Simulation summary

AlP [P63/mmc, No. 194] was studied in HSE06 (remark: without LO-TO splitting), where its highest-frequency Γ mode without LO–TO splitting equals 481 1/cm.

Within HSE06, Ag2CuPO4 [P1, No. 1] is found to have a m_e* of 0.63 m₀.